DFT results

## 6R-tantalum disulphide (R3m), Si substituting for S (site 3 of 4), 1 in 16
vdW-DF-C09 results
remark: doubtful: it includes the strain energy of another functional's geometry
substitution energy: 3.90 eV

## 2H-tantalum(IV) selenide, Pb substituting for Ta, 12.5% Pb
rVV10 results
remark: doubtful: a reported test of magnetic order or of stability may not show what is said of it
density of states within about 0.4 eV of the Fermi level: 0.667 states/eV per atom

## Ti2TaBi (P4/mmm), (110) face, 12.3 Å film
vdW-DF3-opt1 results
remark: doubtful: it includes the strain energy of another functional's geometry
surface energy: 1.45 J/m²

## Ta4NbN5 (Cm), vanadium substituting for Ta (site 3 of 4), 1 in 12
r²SCAN results
density of states within about 0.4 eV of the Fermi level: 0.065 states/eV per atom

## IrSn (P-3m1), Cd substituting for Ir, 1 in 18
MS-PBEl results
remark: doubtful: it includes the strain energy of another functional's geometry
substitution energy: 0.39 eV

## Cd2STe (R3m), (11-20) surface, 8.7 Å film
WC results
calculated band gap: 1.42 eV

## LiMgH3 (R-3), (11-20) face, 5.0 Å film
WC results
electron affinity: 2.14 eV

## K2MoO3S (P-1), P substituting for S, 1 in 4
r2SCAN+D3(BJ) results
net spin moment of the cell: 1 μB
largest spin moment on one atom: 0.439 μB

## GaS2 (P-1), sheet, 1 layer
MGGAC results
electron affinity: 3.49 eV

## SnPbTi2O6 (I4mm)
LDA+U results
remark: doubtful: it includes the strain energy of another functional's geometry
energy of mixing from PbTiO3 and SnTiO3 in the P4mm structure: 0.299 meV/atom

## Sr2ZnGa4Al3 (P-4m2), neutral Al-on-Ga antisite (site 1 of 3), 30-atom cell, from the pure elements
HSE06 results
remark: doubtful: it includes the strain energy of another functional's geometry
formation energy: 0.23 eV

## GaAl2N3 (I-4m2), neutral Ga on the N site (next to 2 Al and 2 Ga), 54-atom cell, from the pure elements
r²SCAN results
formation energy: 9.42 eV

## chalcopyrite magnesium silicon arsenide, Se substituting for Si, 1 in 8
LDA results
remark: doubtful: it includes the strain energy of another functional's geometry
substitution energy: 1.93 eV

## CaLaIrCu (Amm2), (110) face, 8.6 Å film
HSE06 results
density of states within about 0.2 eV of the Fermi level: 0.442 states/eV per atom

## Cu2Ti3O8 (C2/m), Nb substituting for Ti (site 1 of 2), 1 in 6
EV93 results
remark: not the ground state
net spin moment of the cell: 2.995 μB
largest spin moment on one atom: 0.523 μB

## Sc4RhNi2 (R-3m)
PBEsol results
density of states within about 0.2 eV of the Fermi level: 0.609 states/eV per atom
shear modulus (Hill average): 44.36 GPa
Young's modulus (Hill average): 115.9 GPa
elastic constant C11: 159.6 GPa
elastic constant C12: 72.33 GPa
elastic constant C13: 74.65 GPa